Calculations on Ru on Zr's site in monoclinic ZrO2 [P21/c] (charge 0, spin 1, about C1 symmetry) with HSE06 yield a N↑ − N↓ summed over all O atoms of 0.38 electrons, a N↑ − N↓ summed over all Ru atoms of 1.59 electrons and a N↑ − N↓ summed over all Zr atoms of 0.03 electrons. With r2SCAN on HSE06 geometries, we obtain for Os incorporated on the Zn sublattice in wurtzite zinc monoxide [P63mc, No. 186] (charge +3, spin 1/2, about Cs symmetry) a N↑ − N↓ summed over all O atoms of 0.30 electrons, a N↑ − N↓ summed over all Os atoms of 0.66 electrons and a N↑ − N↓ summed over all Zn atoms of 0.04 electrons. Calculations on the complex formed by Si incorporated on the Y sublattice and Si incorporated on the Y sublattice in cubic yttrium sesquioxide [Ia-3, No. 206] (charge +1, spin 1/2, on the Y site with 6 O at a mean 2.28 Å and the Y site with 6 O at a mean 2.28 Å, about C1 symmetry) with DD-PBE0 on HSE06 geometries (remark: this charge is never the stable one) yield a N↑ − N↓ summed over all O atoms of 0.36 electrons, a N↑ − N↓ summed over all Si atoms of 0.01 electrons and a N↑ − N↓ summed over all Y atoms of 0.64 electrons. With PBEsol on HSE06 geometries, we obtain for Re incorporated on the Si sublattice in low quartz (silicon(IV) oxide) (charge 0, spin 1/2, about C2 symmetry) a N↑ − N↓ summed over all O atoms of 0.28 electrons, a N↑ − N↓ summed over all Re atoms of 0.69 electrons and a N↑ − N↓ summed over all Si atoms of 0.03 electrons.